Computed values

Formula, Symmetry, Functional, Bulk modulus [GPa]
CaCuPtGe2, "I-4m2, no. 119", PET-OMAD-S (machine-learned potential), 94
Cu3Al, "Immm, no. 71", DFT (PBEsol), 152
KRb2TiCl6, R-3, PET-OMat-S (machine-learned potential), 16
ordered Bi2S0.5Se2.5, "Cm, no. 8", GFN1-xTB (tight binding), 45